WRuNiSi3 (R3m, #160) was studied in LAK (remark: doubtful: it includes the strain energy of another functional's geometry), where its E_f equals -0.05 eV/atom.
MoSiO2 (P3m1, #156) was studied in rev-vdW-DF2, where its E_f equals -1.36 eV/atom.
Within LDA, ordered In0.75Ga0.25As0.75Sb0.25 (P4/mmm, #123) is found to have an E_f of 0.00 eV/atom.
LiGaSe2 (LGSe) (P-4m2, #115) was studied in RPA@r2SCAN, where its E_f equals -1.05 eV/atom.
Sc3In3Sb2S4 (P-1) was studied in TM (remark: doubtful: it includes the strain energy of another functional's geometry), where its E_f equals -0.99 eV/atom.
Pt4Rh2NiAl7 (C2/m, #12) was studied in LDA (remark: doubtful: it includes the strain energy of another functional's geometry), where its E_f equals -0.97 eV/atom.
Within r²SCAN, InBPSb (P-4m2, #115) is found to have an E_f of 0.18 eV/atom.
Experiment gives SrB6 (Pm-3m) a formation enthalpy of -50.4 kcal/mol (298 K). Within GGA-PBEsol, SrB6 (strontium hexaboride) (Pm-3m, #221) is found to have an E_f of -0.45 eV/atom.
Ba2GaO4 (I4/mmm) was studied in LDA (remark: doubtful: it includes the strain energy of another functional's geometry), where its E_f equals -2.56 eV/atom.
Within optB88-vdW, Ca2Rh3Pt (R-3m, #166) is found to have an E_f of -0.68 eV/atom.
Within MACE-MPA-0 (machine-learned potential), Co3Ni2 (R-3m, #166) is found to have an E_f of 0.01 eV/atom.
Within OFR2, LiIn5S4Se4 (P-42m) is found to have an E_f of -0.74 eV/atom.
Au6Si (P4/mmm) was studied in HSE, where its E_f equals 0.01 eV/atom.
BaCu2Ga (R-3m, #166) was studied in HSE (remark: doubtful: it includes the strain energy of another functional's geometry), where its E_f equals -0.25 eV/atom.
PtHg7 (Fm-3m) was studied in MACE-MPA-0 (machine-learned potential), where its E_f equals 0.17 eV/atom.
GdSc2ZnN (P4/mmm, #123) was studied in r²SCAN, where its E_f equals -0.97 eV/atom.
Within r2SCAN+D3(BJ), a two-dimensional crystal of CdCl2 (cadmium chloride) is found to have an E_f of -1.36 eV/atom.
PtWS4 (C2/m) was studied in r²SCAN (remark: doubtful: it includes the strain energy of another functional's geometry), where its E_f equals -0.39 eV/atom.
CsInZnSe2 (Cmme, #67) was studied in r2SCAN+D4, where its E_f equals -0.78 eV/atom.
Ni7Sb (Fm-3m, #225) was studied in PET-OMat-S (machine-learned potential), where its E_f equals -0.03 eV/atom.
Within HSE, Au8Zn2Ga (C2/m, #12) is found to have an E_f of -0.15 eV/atom.
ZrAu4 (I4/m) was studied in MS1 (remark: doubtful: it includes the strain energy of another functional's geometry), where its E_f equals -0.53 eV/atom.
Within GGA-PBEsol, Ir2NiCu2Al5 (Cm) is found to have an E_f of -0.51 eV/atom.
Pt5Al (Cmmm) was studied in HSE, where its E_f equals -0.58 eV/atom.